Calculated properties

HfTi2Nb4Mo (space group R-3m) by r²SCAN -> density 8.63 g/cm³, energy above competing phases 48 meV/atom, cohesive energy 5.87 eV/atom, states at Fermi level 1.33 per eV per atom